DFT results

Mn3Nb2Sc [P4/mmm, no. 123] by MACE-MPA-0 (machine-learned potential) -> wavenumber of the lowest-lying optical phonon at the Brillouin zone centre (negative if imaginary) 84.35 cm-1
barium dititanate (BaTi2O5) [Pmmn, no. 59] by HSE06 -> theoretical minimum vertical band gap 4.883 eV
Ag3TaSSe3 [R3m], -2.25% biaxial strain in the (0001) plane by HSE06 -> theoretical band gap 2.38 eV
AlPtNiTi [F-43m, no. 216], at 8 GPa by EAM (force field) -> volume 13.9 Å^3/atom